Formula & Space group & System & Functional & DOS within ~0.4 eV of E$_{F}$ [states/eV per atom] & E$_{int}$ of the pair (< 0 for attraction) [eV] \\
\hline
Sc5CNCl7 & Cm & middle pair & r2SCAN & 0.213 & -0.103 \\